Simulation summary

monoclinic HfO2 (space group P21/c), scandium–nitrogen complex (ScHf–NO), charge +1, at a 3-fold site of O, C1 symmetry, atom: the defect's N, with 1 O, 1 Sc and 1 Hf as neighbours by DFT-r2SCAN -> largest eigenvalue of the on-site force-constant matrix (all other atoms held fixed) 29.2 eV/Å², on-site force constant along the intermediate principal axis (all other atoms fixed) 15.5 eV/Å², lowest eigenvalue of the single-atom Hessian (all other atoms frozen) 5.55 eV/Å²
H/Ge(001)-(2×1), reaction Sn (second layer) + Ge (top layer) → Sn (top layer) + Ge (second layer) (direct exchange between the top two layers; the two bonded atoms swap places directly, with no adatom or vacancy to help), in-plane supercell area 2.56 nm² by r2SCAN+rVV10 (remark: not checked against measurements) -> E_a 2.73 eV, activation energy of the reverse reaction 2.69 eV, energetic span of the reaction path (largest rise from any state to a later one) 2.73 eV
otherwise hydrogen-terminated Si(001) 2x1 surface with non-rebonded SB-type steps, reaction AsH3(g) → AsH2* + H* (dissociative adsorption) at two neighbouring atoms of a step's edge (bare Si and bare Si), in-plane supercell area 4.73 nm² by HSE06-D3(BJ)//r2SCAN+rVV10 (remark: not checked against measurements) -> binding energy before reaction (negative if bound) -0.91 eV, product energy referenced to the separated reactants -2.75 eV
ZnGaInO4 (space group P2/m), lithium–fluorine complex (LiZn–FO), Ga and Zn ordered in rows, charge +1, spin 1/2, on the O site with 3 In and 1 Zn at a mean 2.12 Å, about Cs symmetry, nucleus: In with 6 O at 2.14 to 2.24 Å, 4.58 Å from the atom with the most spin, mean of 2 alike by r2SCAN on HSE06 geometries -> spin density integrated over the atom's Voronoi cell 0.000 electrons
hydroxylated (0001) slab of wurtzite ZnO (bridging OH: 5.6 nm⁻²), B atom (in BCl; bonded to Cl, and to 2 O of the surface) of reacted BCl3 (split into BCl (on O) and 2 × Cl (on Zn)), 0.92 nm⁻² coverage by HSE06 ΔSCF on r2SCAN+rVV10 geometries (remark: its lab check passed, but had no case like this; the slab has an unscreened polarization field; the slab's own field lowers the top's lines by roughly 0.2 eV against the substrate's; other products may be lower) -> B 1s binding energy (referenced to the vacuum level of the adsorbate-free surface, calibrated to one measured line) 195.71 eV
reaction step Ta(NH2)F5(ad) → Ta(HF)(NH)F4(ad) over ε-TaN(10-11) with nitrogen termination by harmonic transition-state theory on rev-vdW-DF2 (remark: this method missed its lab check on barriers; a bond is so stretched that an adsorbate may be little more than its pieces; the barrier may be far too high, as the path may not begin at the reactant's lowest pose; only an estimate, as no saddle converged) -> log10 k_f(200 °C) in s⁻¹ 1.1, log10 k_f(300 °C) in s⁻¹ 3.2, log10 k_f(400 °C) in s⁻¹ 4.6, log₁₀ of the backward rate constant k_b (s⁻¹) at 300 °C 6.4
interstitial C solute at the 48.9° asymmetric Σ51 GB, (1 -4 0)/(-10 -2 7), in bcc Mo, site no. 77 of 123 in order of increasing energy from a machine-learning potential, 0.81 solutes per nm² by PBEsol + Landauer transport (remark: the same calculation in r2SCAN missed its lab check on pure metals' clean boundaries) -> impurity-induced excess boundary resistance (resistance × area) 0.036 fΩ m², specific resistance 1.02 fΩ m², electron reflection coefficient R (mean), (1 -4 0) side incidence 57.1 %, electron reflection coefficient R (mean), (-10 -2 7) side incidence 55.0 %, Landauer conductance per unit cross-sectional area 0.5505 ×10¹⁵ S/m²
Σ11 (77-1)/(-5-57)[1-10] asymmetric tilt grain boundary in fcc Al by r2SCAN + Landauer transport (remark: this method missed its lab check) -> specific resistance 0.409 fΩ m², electron reflection coefficient R (mean), (77-1) side incidence 35.4 %, electron reflection coefficient R (mean), (-5-57) side incidence 36.9 %, Landauer conductance per unit cross-sectional area 0.8845 ×10¹⁵ S/m²
gas-phase dissociative ionization e⁻ + Nb(NtBu)(OH)3 → Nb(OH)3 + NtBu⁺ (rearranged) + 2 e⁻ by B2GP-PLYP-D3(BJ)//ωB97X-D3(BJ) (remark: not checked against measurements; a ground state's spin is unsure) -> thermochemical reaction threshold ΔE(0 K) 12.01 eV
the gas-phase reaction NbH(OEt)4 → Nb(OEt)3 + EtOH by transition-state theory on PBE0-D3(BJ) (remark: not checked against measurements; the saddle lies below the separated products) -> log10(k∞/s⁻¹) at 200 °C -8.4, log10(k∞/s⁻¹) at 300 °C -4.5, log10(k∞/s⁻¹) at 400 °C -1.8
bare TiN(100) slab, full inhibitor layer of butanal (bound by butanal → C4H7O* + ½ H2), supercell area 1.78 nm², surface density 5.6 molecules per nm² by r2SCAN+rVV10 (remark: this method missed its lab check on layers' densities and losses) -> average reaction energy per molecule -1.36 eV, reaction energy of putting back the most weakly held molecule -1.07 eV
InAs (space group P63mc), slip by 1/3[-1-123] on (11-22), between atomic planes 1.38 Å apart by PBEsol on r2SCAN geometries (remark: not checked against measurements) -> unstable stacking fault energy γ_usf with in-plane relaxation also allowed 1236 mJ/m²
Ti2N (space group P42/mnm), Mn migration by the vacancy mechanism, on Ti's site, paired with a vacancy of Ti, rich limits set by the pure elements or spontaneous vacancies, ignoring other compounds by RPBE on r2SCAN geometries (remark: the same calculation in r2SCAN missed its lab check; diffusion in real samples may be far faster) -> activation energy of diffusion with equilibrium vacancies, Ti-rich 5.35 eV, activation energy of diffusion with equilibrium vacancies, N-rich 3.57 eV
β-Si3N4(0001) with 6.0 NH2 and 6.0 NH per nm², F atom (bonded to N of the surface) of reacted F2 (split into FH2N (with NH2 from the slab, with no bond to the surface) and F (on Si)), coverage 0.67 per nm² by PBEsol ΔSCF on r2SCAN+rVV10 geometries (remark: not checked against measurements; other products may be lower; less sure, as electrons probably drifted into a level that the hole pulls down) -> BE(F 1s) − BE(F 1s, F bonded to F in F2 gas) -6.40 eV
chromium–cobalt neutral-atom pair in isolation, lowest-energy state found, zero impact parameter, as a function of c.m. collision energy by scalar-relativistic Hartree-Fock (remark: not checked against measurements) -> minimum interatomic separation R_min in a collision at 3000 eV 0.3548 angstrom
6-atom Co cluster on α-cristobalite SiO2(101) at 4.9 F nm⁻², most stable structure located, not reacted with the substrate by rev-vdW-DF2 (remark: the same calculation in r2SCAN+rVV10 missed its lab check; rests on an intact structure that is metastable against reacting with the surface; a cluster changed between flat and heaped in this method) -> dissociation energy for loss of one atom as an isolated adatom 4.12 eV, reaction energy for dissociation into adsorbed fragments of 4 and 2 atoms 4.64 eV, reaction energy for dissociation into adsorbed fragments of 3 and 3 atoms 4.71 eV